First-principles data

1. FeBi2 in I4/mcm, No. 140, spin-restricted: r2SCAN density 12.19 g/cm³, cohesive energy 2.35 eV/atom, states at Fermi level 0.914 per eV per atom
2. LiBeAs in P4/nmm, No. 129: r2SCAN density 3.49 g/cm³, energy above competing phases -121 meV/atom, cohesive energy 3.33 eV/atom; vs measured: density 3.41 g/cm³ (ZrSiS type, single crystal)
3. Fe2VAl in Fm-3m, No. 225: r2SCAN density 6.96 g/cm³, energy above competing phases -49 meV/atom, cohesive energy 4.66 eV/atom
4. RbLuTe2 in R-3m, No. 166: r²SCAN+rVV10 density 5.99 g/cm³, energy above competing phases -124 meV/atom, cohesive energy 4.15 eV/atom
5. TlLuSe2 in R-3m, No. 166: r²SCAN+rVV10 density 8.09 g/cm³, energy above competing phases -74 meV/atom, cohesive energy 4.61 eV/atom
6. Cs2TlAlF6 in Fm-3m, No. 225: r2SCAN density 5.49 g/cm³, energy above competing phases -24 meV/atom, cohesive energy 4.44 eV/atom
7. TiNBr in R-3m, No. 166: r²SCAN+D4 density 4.83 g/cm³, energy above competing phases 55 meV/atom
8. Au2HfAl in Fm-3m, No. 225: PBEsol density 14.23 g/cm³, states at Fermi level 0.28 per eV per atom
9. rock-salt ThGe: r²SCAN+rVV10 density 9.04 g/cm³, energy above competing phases -134 meV/atom, cohesive energy 6.11 eV/atom, states at Fermi level 0.24 per eV per atom; vs measured: density 9.17 g/cm³ (theoretical)
10. Ba2YNbO6 in I4/m, No. 87: r2SCAN density 6.08 g/cm³, energy above competing phases -70 meV/atom, cohesive energy 6.55 eV/atom; vs measured: Ba2YNbO6 (Fm-3m): density 6.11 g/cm³
11. KNaO in P4/nmm, No. 129: r2SCAN density 2.67 g/cm³, energy above competing phases 2 meV/atom, cohesive energy 2.85 eV/atom
12. ScOBr in C2/m, No. 12: r²SCAN+D4 density 3.94 g/cm³, energy above competing phases 24 meV/atom